one Rh atom on suspended single-layer 1H-MoS2 with two vertically aligned S vacancies, one per face (where it lands, in a periodic sheet of 79 atoms) was studied in r2SCAN+rVV10, where its HOMO energy relative to the vacuum level on the atom's side equals -5.65 eV and its lowest unoccupied molecular orbital (LUMO) energy with respect to the vacuum on the atom's side of the sheet equals -4.96 eV.